Computed values

InGaSe2I2 (Cm), -0.75% biaxial strain in the (010) plane / DFT (LDA) (remark: without LO-TO splitting) / highest optical phonon frequency at Γ: 259 1/cm
cubic Cu2O (copper oxide) (Pn-3m), +1% biaxial strain in the (110) plane / rigid-ion Morse (force field) / E_strained − E_unstrained: 0.591 meV/atom / average in-plane stress (tensile positive): 0.744 GPa